First-principles data

We ran BEEF-vdW on the (010) surface of Cu2CdGeSSe3 (space group Cm) (4.0 Å film) and found that its EA is 4.08 eV.